[r2SCAN+rVV10] KAuS2 in P4/mbm: density = 5.19 g/cc, E_compound − E_competing phases = -31 meV per atom, atomization energy per atom = 3.39 eV per atom
[DFT (r2SCAN)] tetragonal Ba4SnSb in No. 141: average volume per atom = 48.2 Å³/atom